PET-OMat-S (machine-learned potential) predicts that MgBe4SSe4 (R3m) has a Hill shear modulus of 36.92 GPa, a VRH Young's modulus of 93.61 GPa, a C11 of 125.2 GPa, a C12 of 37.53 GPa, a C13 of 31.43 GPa and a C33 of 154.8 GPa.
PET-OMat-S (machine-learned potential) predicts that Na₆CuS₄ (P6₃mc, No. 186) has a Hill shear modulus of 10.77 GPa, a VRH Young's modulus of 29.07 GPa, a C11 of 51.99 GPa, a C12 of 30.89 GPa, a C13 of 21.76 GPa and a C33 of 42.13 GPa.
PET-OMat-S (machine-learned potential) gives BiCuHf₂N₄ (Cmcm, No. 63) a Hill shear modulus of 40.54 GPa, a VRH Young's modulus of 104.0 GPa, an isotropic Poisson ratio (VRH) of 0.283, a polycrystalline longitudinal sound velocity of 3.555 km s⁻¹, a transverse sound velocity vt of the polycrystalline aggregate of 1.955 km s⁻¹ and a θD from elastic constants of 273.0 K.
N12 gives Na₂BeGeP₂ (P3m1, No. 156) a Hill shear modulus of 26.33 GPa, a VRH Young's modulus of 66.60 GPa, a C11 of 143.9 GPa, a C12 of 31.82 GPa and a C13 of 11.65 GPa.
PET-OMat-S (machine-learned potential) gives Rh4LiGaGe2 (P4/mmm) a Hill shear modulus of 60.60 GPa, a VRH Young's modulus of 162.1 GPa, a C11 of 256.6 GPa, a C12 of 114.9 GPa, a C13 of 130.6 GPa and a C33 of 234.2 GPa.
MACE-MPA-0 (machine-learned potential) gives gadolinium scandium oxide (P6₃/mmc, No. 194) a Hill shear modulus of 64.77 GPa, a VRH Young's modulus of 168.7 GPa, a C11 of 223.1 GPa, a C12 of 109.2 GPa, a C13 of 102.7 GPa and a C33 of 206.1 GPa.
DFT (PBEsol) predicts that K₂AgF₃ (P3̄m1, No. 164) has a Hill shear modulus of 6.63 GPa, a VRH Young's modulus of 18.96 GPa, a C11 of 58.46 GPa, a C12 of 42.21 GPa and a C13 of 36.60 GPa.
SevenNet-0 (machine-learned potential) predicts that SrCu₃Al₂ (P6/mmm, No. 191) has a Hill shear modulus of 31.09 GPa, a VRH Young's modulus of 82.45 GPa, a C11 of 105.6 GPa, a C12 of 54.01 GPa, a C13 of 63.96 GPa and a C33 of 149.6 GPa.
SevenNet-l3i5 (machine-learned potential) predicts that TiNi5 (F-43m) has a Hill shear modulus of 75.18 GPa, a VRH Young's modulus of 203.2 GPa, a C11 of 307.8 GPa, a C12 of 188.4 GPa, a C44 of 87.70 GPa and an isotropic Poisson ratio (VRH) of 0.352.
PET-OMat-S (machine-learned potential) gives ordered TaMn₂Ge₀.₅Si₀.₅ (P4/mmm, No. 123) a Hill shear modulus of 93.30 GPa, a VRH Young's modulus of 245.4 GPa, a C11 of 342.0 GPa, a C12 of 165.7 GPa, a C13 of 145.5 GPa and a C33 of 399.2 GPa.
DFT (PBEsol) gives CsNa2BiSe4 (I-42m) a Hill shear modulus of 6.32 GPa, a VRH Young's modulus of 16.91 GPa, a C11 of 36.20 GPa, a C12 of 18.75 GPa and a C13 of 10.23 GPa.
MEAM (force field) predicts that CrFe3 (P-6m2) has a Hill shear modulus of 41.92 GPa, a VRH Young's modulus of 116.8 GPa, an energy relative to the R3̄m phase of 4.16 meV atom⁻¹, an isotropic Poisson ratio (VRH) of 0.393, a polycrystalline longitudinal sound velocity of 5.556 km s⁻¹ and a transverse sound velocity vt of the polycrystalline aggregate of 2.331 km s⁻¹.
SevenNet-0 (machine-learned potential) predicts that InSc3O6 (Cm) has a Hill shear modulus of 45.93 GPa, a VRH Young's modulus of 124.0 GPa, an isotropic Poisson ratio (VRH) of 0.349, a polycrystalline longitudinal sound velocity of 6.620 km s⁻¹, a transverse sound velocity vt of the polycrystalline aggregate of 3.186 km s⁻¹ and a θD from elastic constants of 457.2 K.
PET-OMat-S (machine-learned potential) predicts that Pd₅CuAg₄ (P4/mmm, No. 123) has a Hill shear modulus of 36.49 GPa, a VRH Young's modulus of 99.81 GPa, a C11 of 177.4 GPa, a C12 of 79.22 GPa, a C13 of 117.9 GPa and a C33 of 146.6 GPa.
PET-OMAD-S (machine-learned potential) predicts that Re₂GaC (P6₃/mmc, No. 194) has a Hill shear modulus of 71.38 GPa, a VRH Young's modulus of 196.7 GPa, a C11 of 373.7 GPa, a C12 of 208.3 GPa, a C13 of 205.2 GPa and a C33 of 441.4 GPa.
MACE-MPA-0 (machine-learned potential) gives ordered CaAgBiSe₁.₅S₁.₅ (Pm, No. 6) a Hill shear modulus of 16.89 GPa, a VRH Young's modulus of 44.43 GPa, an isotropic Poisson ratio (VRH) of 0.315, a polycrystalline longitudinal sound velocity of 3.382 km s⁻¹, a transverse sound velocity vt of the polycrystalline aggregate of 1.756 km s⁻¹ and a θD from elastic constants of 196.4 K.